Simulation summary

GGA-PBE gives Al4PAs3 [Pmm2] (+2.25% biaxial strain in the (001) plane, other dimensions held) (remark: doubtful) a mean electron mass of 0.33 m_e.